| crystal | space group | case | functional | result |
|---|---|---|---|---|
| C8H10Cl2MnN4O2 | C2/c, No. 15 | (110) slab, outermost layer Cl, subsurface a half layer of H and H | r2SCAN+rVV10 | filled surface states above valence top 0.41 eV; tensile surface stress averaged over directions 0.2 N/m |
| zinc monoselenide (ZnSe) | - | interstitial chromium (Cr_i) diffusion, charge state +1, unpaired electrons: 5 | r2SCAN meta-GGA | migration barrier (in all three dimensions) 0.37 eV |